Computed values

According to DFT (PBEsol), the (100) surface of Cs2AgCuBr6 in I4/mmm (14.8 Å film) has an E_vac − E_VBM of 6.04 eV.

At the HSE06 hybrid DFT level, Sr2SbSnP (010) in P2_1/m (film 13.2 angstroms in thickness) shows an E_vac − E_VBM of 4.03 eV.

At the HSE06 hybrid DFT level, a two-dimensional (2D) nanosheet of ordered Sn0.5Ge0.5Te in Pmc2_1 (2-layer) (remark: doubtful: the cells may differ in a second way, such as a distortion that only some of them made, so their differences needn't come from the stated change) shows an E_vac − E_VBM of 3.93 eV.

According to HSE06 hybrid DFT, BaMnF4 (010) in Cmc2_1 (film 15.1 angstroms in thickness) (remark: not the ground state) has an E_vac − E_VBM of 5.67 eV.

At the HISS+SOC level, a sheet of Hf2S3Te in C2/m (1 layer) (remark: doubtful: this k-mesh is coarse for a metal) shows an E_vac − E_VBM of 5.58 eV.

At the r2SCAN meta-GGA level, Fr2TaOCl5 (100) in I4mm (film 14.2 angstroms in thickness) shows an E_vac − E_VBM of 6.99 eV.

According to SCAN+rVV10, Ca2AsH (100) in P4/nmm (film 10.9 angstroms in thickness) has an E_vac − E_VBM of 3.06 eV.

According to HISS, KNaTl2O2 (010) in Cm (film 7.1 angstroms in thickness) has an E_vac − E_VBM of 4.41 eV.